Simulation summary

According to PBEsol, a (10$\bar{1}$1) surface slab of C1 Cr2 Pd2 (slab thickness of about 7 Å, indexed in the ordered cell, Cr atoms nearest the surface replaced with Ti) has an average nearest-neighbor distance ⟨d$_{NN}$⟩ of 2.208 Å, an out-of-plane distance between the outermost atoms of 6.440 Å and a substituent–host NN distance in the slab of 2.030 Å.

According to r²SCAN, a (110) slab of C1 Ti1 V1 (I$\bar{4}$2d) (4.8 Å thick) has an average nearest-neighbor distance ⟨d$_{NN}$⟩ of 2.007 Å, a height difference between the highest and lowest nuclei in the film of 4.069 Å and a smallest interatomic separation of 1.961 Å.

According to r²SCAN, the (100) surface of RuRh2Pt (I4/mmm) (3.8 Å film) has an average nearest-neighbor distance ⟨d$_{NN}$⟩ of 2.549 Å, a height difference between the highest and lowest nuclei in the film of 2.323 Å and a smallest interatomic separation of 2.545 Å.

According to r²SCAN, the (11-20) surface of LaNiSi2 (R-3m) (7.8 Å film) has an average nearest-neighbor distance ⟨d$_{NN}$⟩ of 2.492 Å, a height difference between the highest and lowest nuclei in the film of 5.998 Å and a smallest interatomic separation of 2.266 Å.

According to HSE06, a (010) slab of Co2 O7 P2 (P2$_1$/c) (4.8 Å thick) (remark: not the ground state) has an average nearest-neighbor distance ⟨d$_{NN}$⟩ of 1.621 Å, a height difference between the highest and lowest nuclei in the film of 3.880 Å and a smallest interatomic separation of 1.516 Å.

At the HSE06 level, a (010) slab of ordered Ga$_{0.5}$Al$_{0.5}$As$_{0.5}$Sb$_{0.5}$ (Pmc2$_1$) (14.4 Å thick) shows an average nearest-neighbor distance ⟨d$_{NN}$⟩ of 2.516 Å, a height difference between the highest and lowest nuclei in the film of 12.59 Å and a smallest interatomic separation of 2.479 Å.

According to PBEsol, a (11-20) film of NbInS2 (about 8 Å thick, with Ta for the outermost Nb) has an average nearest-neighbor distance ⟨d$_{NN}$⟩ of 2.503 Å, an out-of-plane distance between the outermost atoms of 6.959 Å and a substituent–host NN distance in the slab of 2.346 Å.

At the r²SCAN level, the (10-10) surface of ScZr2Zn6 (P6/mmm) (6.4 Å film) shows an average nearest-neighbor distance ⟨d$_{NN}$⟩ of 2.633 Å, a height difference between the highest and lowest nuclei in the film of 4.458 Å and a smallest interatomic separation of 2.505 Å.

At the PBEsol level, a (100) surface slab of Au1 Ir1 Ti1 (slab thickness of about 13 Å, indexed in the ordered cell, Au atoms nearest the surface replaced with Pt) shows an average nearest-neighbor distance ⟨d$_{NN}$⟩ of 2.617 Å, an out-of-plane distance between the outermost atoms of 11.38 Å and a substituent–host NN distance in the slab of 2.650 Å.

At the r²SCAN level, a (100) slab of Hf2 Mo1 Si2 Ta1 (Pmn2$_1$) (5.3 Å thick) shows an average nearest-neighbor distance ⟨d$_{NN}$⟩ of 2.605 Å, a height difference between the highest and lowest nuclei in the film of 3.853 Å and a smallest interatomic separation of 2.516 Å.

At the r²SCAN level, a (100) slab of S1 Zr1 (P4/nmm) (12.5 Å thick) shows an average nearest-neighbor distance ⟨d$_{NN}$⟩ of 2.569 Å, a height difference between the highest and lowest nuclei in the film of 11.16 Å and a smallest interatomic separation of 2.482 Å.

At the PBEsol level, the (10-10) surface of HfOsAs (P-62m) (16.9 Å film) shows an average nearest-neighbor distance ⟨d$_{NN}$⟩ of 2.555 Å, a height difference between the highest and lowest nuclei in the film of 15.50 Å and a smallest interatomic separation of 2.435 Å.

At the HSE06 level, a (001) slab of In2 P4 Sr3 (Pnnm) (6.4 Å thick) shows an average nearest-neighbor distance ⟨d$_{NN}$⟩ of 2.702 Å, a height difference between the highest and lowest nuclei in the film of 4.492 Å and a smallest interatomic separation of 2.500 Å.

According to r²SCAN, a (10$\bar{1}$0) slab of As1 Ge2 Pd6 (P$\bar{6}$2m) (11.9 Å thick) has an average nearest-neighbor distance ⟨d$_{NN}$⟩ of 2.500 Å, a height difference between the highest and lowest nuclei in the film of 10.00 Å and a smallest interatomic separation of 2.438 Å.

According to r²SCAN, a (100) slab of As1 Pt1 Sb1 (P2$_1$/c) (12.5 Å thick) has an average nearest-neighbor distance ⟨d$_{NN}$⟩ of 2.505 Å, a height difference between the highest and lowest nuclei in the film of 10.57 Å and a smallest interatomic separation of 2.398 Å.

At the r²SCAN level, a (010) slab of Ba2 In4 Ir1 Pd1 (Amm2) (11.3 Å thick) shows an average nearest-neighbor distance ⟨d$_{NN}$⟩ of 2.844 Å, a height difference between the highest and lowest nuclei in the film of 9.259 Å and a smallest interatomic separation of 2.694 Å.